Simulation summary

According to r2SCAN meta-GGA, Sn3InMg (space group No. 40) has a DOS at E_F with SOC of 0.35 per eV per atom.
At the r2SCAN meta-GGA level, Sc12Co6Zn (space group Im-3) shows a second-order elastic constant C11 of 105 GPa, a second-order elastic constant C12 of 56.3 GPa and a second-order elastic constant C44 of 38.9 GPa.
At the HSE06 hybrid DFT level, BaLi3Sb2 (space group No. 12) shows a calculated E_g^dir of 0.93 eV, a calculated E_gap with SO coupling of 0.39 eV and a calculated lowest direct bandgap including spin-orbit interaction of 0.87 eV.
According to r2SCAN+rVV10, Ra2NBr (space group No. 166) has an electric field gradient V_zz at Ra of -2.76 ×10²¹ V/m², a Ra-site field-gradient asymmetry parameter of 0.00, an electric field gradient V_zz at N of 0.57 ×10²¹ V/m², a N-site field-gradient asymmetry parameter of 0.00, an abs(C_Q) for N of 0.284 MHz and a N NQR frequency ν_NQR (highest line) of 0.213 MHz.
According to r2SCAN meta-GGA, YNa3F7 (space group No. 8) has an average volume per atom of 13.6 Å³/atom.
At the r2SCAN meta-GGA level, YbAs2O6 (space group No. 162) shows an orbital-resolved DOS at E_F for Yb 5d (eV⁻¹ per Yb atom) of 0.007, an orbital-resolved DOS at E_F for Yb 4f (eV⁻¹ per Yb atom) of 2.70, an orbital-resolved DOS at E_F for As 4s (eV⁻¹ per As atom) of 0.035, an orbital-resolved DOS at E_F for As 4p (eV⁻¹ per As atom) of 0.001 and an orbital-resolved DOS at E_F for O 2p (eV⁻¹ per O atom) of 0.015.
At the r2SCAN meta-GGA level, MoDyB4 (space group No. 55) shows a second-order elastic constant C11 of 497 GPa, a second-order elastic constant C12 of 85.1 GPa, a second-order elastic constant C13 of 103 GPa, a second-order elastic constant C22 of 493 GPa, a second-order elastic constant C23 of 112 GPa and a second-order elastic constant C33 of 427 GPa.
According to r2SCAN meta-GGA, La5NiGe2 (space group Pbam) has a second-order elastic constant C11 of 67.8 GPa, a second-order elastic constant C12 of 32.0 GPa, a second-order elastic constant C13 of 47.4 GPa, a second-order elastic constant C22 of 83.2 GPa, a second-order elastic constant C23 of 37.8 GPa and a second-order elastic constant C33 of 105 GPa.
According to r2SCAN meta-GGA, Nb3TaMg4N8 (space group No. 166) has a second-order elastic constant C11 of 485 GPa, a second-order elastic constant C12 of 121 GPa, a second-order elastic constant C13 of 102 GPa, a second-order elastic constant C33 of 437 GPa, a second-order elastic constant C44 of 129 GPa and a second-order elastic constant C14 of -5.5 GPa.
According to r2SCAN+rVV10, Sb3TeCl7 (space group No. 8) has a formation enthalpy of -0.88 eV per atom.
According to r2SCAN+rVV10, TaTlFr2O4 (space group No. 44) has an electron DOS effective mass of 2.4 m0, a CB effective density of states at room temperature of 9.3e+19 cm⁻³, a spacing of the two lowest CBs of 0.65 eV, a hole effective mass of 1.9 m0, a hole density-of-states effective mass of 3.0 m0 and a VB effective density of states at room temperature of 1.3e+20 cm⁻³.
According to HSE06 hybrid DFT, TiCu6GeS8 (space group No. 216) has a calculated band gap E_g of 0.00 eV.